Zr$_2$Ta$_2$MoC$_5$ (Imm2), (010) facet, 6.8 Å thick film; HSE06 hybrid DFT; calculated band-gap energy 0.00 eV
InAl2Sb3 (Pm), neutral Sb-on-In antisite (site 2 of 2), 48-atom cell; evGW0@r²SCAN; calculated highest occupied to lowest unoccupied eigenvalue gap 0.590 eV
AuInBi (P6$_3$mc), (11$\bar{2}$0) facet, 6.7 Å thick film; DFT (PBEsol); nearest-neighbor distance averaged over all atoms 2.804 angstrom; slab thickness between the outermost nuclei 5.201 angstrom; min. internuclear distance 2.757 angstrom
Ca$_2$BiSb (R3m), (11$\bar{2}$0) facet, 4.9 Å thick film; MS-B86bl (remark: doubtful: it includes the strain energy of another functional's geometry); surface energy γ 0.57 J m-2
AuBi (Fddd), (010) surface, 9.1 Å film; HSE06 hybrid DFT; electron work function 4.36 eV
AgPbSeF (P4/nmm), (100) facet, 4.1 Å thick film; HSE06 hybrid DFT; surface energy γ 0.29 J m-2
W$_2$MoN$_3$ (P$\bar{6}$m2), neutral W-on-Mo antisite defect, pure-element reservoirs, 24-atom supercell; vdW-DF (remark: doubtful: it includes the strain energy of another functional's geometry); defect formation energy 0.59 eV
Pd$_2$InO$_4$ (C2/c), Ga on the In site, 1 in every 4 substituted; DFT (PBEsol); substitution energy E$_{sub}$ 0.07 eV
CsRbH$_2$Br$_3$Cl (C2); RPA@r²SCAN; alloy formation enthalpy from the I422 parent compounds CsRbH$_2$Cl$_4$ and CsRbH$_2$Br$_4$ -3.387 meV per atom
Ag$_9$Al$_2$Sn (P4/mmm), neutral Ag vacancy (site 3 of 4), pure-element reservoirs, 24-atom supercell; r²SCAN-L (remark: doubtful: it includes the strain energy of another functional's geometry); defect formation energy 0.63 eV
PdCuP$_2$O$_7$ (C2), neutral O vacancy (site 1 of 4), pure-element reservoirs, 33-atom supercell; DFT (PBEsol) (remark: not the ground state); defect formation energy 3.59 eV
PdCo$_2$Ge$_2$ (P4/mbm); DFT (PBEsol); DOS near E$_F$ (about ±0.2 eV) 0.576 states/eV per atom
Ca$_4$Ag$_3$Ge (R$\bar{3}$m); r2SCAN meta-GGA; DOS near E$_F$ (about ±0.4 eV) 0.420 states/eV per atom
TiRhCoSn (F$\bar{4}$3m); r2SCAN meta-GGA (remark: not the ground state); volume per atom 15.0 Å^3/atom
In4Al3PAs6 (R3m), Hg substituting for In (site 1 of 4), 1 in 12; r²SCAN+rVV10; substitution energy E$_{sub}$ 1.55 eV
MgSiO$_3$ perovskite, Co on the Mg site, 1 in every 8 substituted; PBEsol+DMFT; largest long-lived d-shell local moment in the paramagnetic state 2.888 μ_B; largest unscreened (instantaneous) d-shell local moment 2.908 μ_B
Zr$_2$TiGe$_2$ (P4/mbm); rev-vdW-DF2; DOS near E$_F$ (about ±0.4 eV) 0.861 states/eV per atom
Ge$_3$Si$_2$ (Imm2), Sn on the Si site (site 2 of 4), 1 in every 20 substituted; r²SCAN+rVV10 (remark: doubtful: it includes the strain energy of another functional's geometry); substitution energy E$_{sub}$ 0.30 eV
Nb$_6$WIr (Amm2); HISS; DOS near E$_F$ (about ±0.4 eV) 0.539 states/eV per atom
MnPt$_4$Pd$_3$ (I4/mmm), neutral Pt-on-Mn antisite defect, 32-site supercell; r2SCAN meta-GGA (remark: doubtful); total magnetization of the cell 20.98 μ_B
Sc2Cu2Zn3 (C2/m); DFT-LDA (remark: doubtful: it includes the strain energy of another functional's geometry); enthalpy of formation -0.29 eV per atom
Y$_2$Sc$_2$InN$_5$ (C2); MACE-MPA-0 (machine-learned potential); enthalpy of formation -1.39 eV per atom
HfTiMoNi (P4mm), neutral Hf vacancy, pure-element reservoirs, 32-atom supercell; DFT (PBEsol); defect formation energy 3.73 eV
ScAl$_3$Se$_4$Te$_2$ (C2); MACE-MPA-0 (machine-learned potential); volume per atom 25.0 Å^3/atom
HfTiAl$_2$ (P4/mmm), neutral interstitial H, pure-element reservoirs, 32-atom supercell; r2SCAN meta-GGA; defect formation energy -0.02 eV
ZrMoN$_2$ (R$\bar{3}$), neutral Zr vacancy (site 2 of 2), pure-element reservoirs, 48-atom supercell; HSE06 hybrid DFT (remark: doubtful: it includes the strain energy of another functional's geometry); defect formation energy 5.18 eV
Sr$_7$CaSb$_2$As$_2$ (Imma), two widely spaced dopants; MS-PBEl; DOS near E$_F$ (about ±0.4 eV) 0.456 states/eV per atom
AlIn$_2$Se$_3$ (P1), freestanding sheet, 2-layer stack; r²SCAN+D3(BJ); electron affinity (EA) 3.94 eV
ZrP$_2$O$_6$F$_2$ (P$\bar{3}$m1), freestanding sheet, 2-layer stack; rVV10; cleavage energy E$_{cl}$ 0.29 J m-2
Pb$_2$Sn$_2$SeTe$_3$ (C2/m); DFT-LDA (remark: doubtful: the gap is so narrow that the bands may be inverted); hole effective mass (harmonic mean over directions) 0.071 m_0
TiTaO4, (010) film, about 11 Å thick (on the ordered crystal's own axes); DFT (PBEsol); DOS near E$_F$ (about ±0.2 eV) 0.545 states/eV per atom; DOS spin polarization near E$_F$ 89.25 %; maximum spin magnetic moment on a single atom 0.547 μ_B
ScCoCuSn (F$\bar{4}$3m), neutral Co vacancy, 32-site supercell; DFT (PBEsol); DOS near E$_F$ (about ±0.4 eV) 0.693 states/eV per atom